At the r2SCAN level, BaO₃(010) in No. 41 (film thickness 3.6 Å) shows a theoretical smallest direct gap of 3.336 eV.
According to r2SCAN+rVV10, a neutral Ge-on-Si antisite (next to 6 Ni and 3 Pt) in Pt3Ni5GeSi3 in Pm (24-atom cell) has an electronic DOS in a window of about ±0.4 eV centered on the Fermi energy of 0.226 states/eV per atom.
According to rMS-RPBEl, a neutral Ba vacancy (site 1 of 2) in NaBa3Ta2O9 in P-3m1 (30-atom cell) (remark: doubtful: a reported test of magnetic order or of stability may not show what is said of it) has an electronic DOS in a window of about ±0.4 eV centered on the Fermi energy of 0.573 states/eV per atom.
At the HSE06 level, Fe substituting for Pt (next to 12 Pt) in Pt7Cu in Fm-3m (1 in 28) (remark: doubtful) shows a net spin magnetization integrated over the cell of 10.33 Bohr magnetons.
According to PBEsol, a (11-20) film of Mg₄PtPdGe₂ (≈9 Å thick, Mg → Zn substitution at the outermost Mg sites) has a work function φ of 4.64 eV.
At the mBEEF level, Ca₃MgIn in No. 63 (remark: doubtful: it includes the strain energy of another functional's geometry) shows a ΔE_f of -0.27 eV/atom.
At the HSE06 level, Al₂BNAsP in No. 8 shows a theoretical energy gap of 1.02 eV.
According to r2SCAN, Sn-site Bi (site 3 of 3) in AuCu₇Sn₈ in No. 10 (1 in every 16 substituted) has a substitution energy E_sub of 0.37 eV.
At the r2SCAN+SOC level, Sc2CuGe2 in C2/m shows an electronic DOS in a window of about ±0.4 eV centered on the Fermi energy of 0.534 states/eV per atom.
At the optB88-vdW level, Ga substituting for Sn (site 3 of 3) in SrSn5Te6 in C2/m (1 in 15) (remark: doubtful: it includes the strain energy of another functional's geometry) shows a substitution energy E_sub of 0.17 eV.
According to r2SCAN, Nb-site Mo (next to 5 Nb and 3 W) in Nb₄W₃ in No. 166 (1 in every 16 substituted) has an electronic DOS in a window of about ±0.4 eV centered on the Fermi energy of 0.761 states/eV per atom.
According to r2SCAN, the neutral As vacancy (site 3 of 3) in ordered In₀.₇₅Ga₀.₂₅P₀.₅As₀.₅ in No. 115 (32-atom supercell) has an average outward displacement of the defect's nearest neighbors of -0.203 Å and a maximum host-atom displacement of 0.916 Å.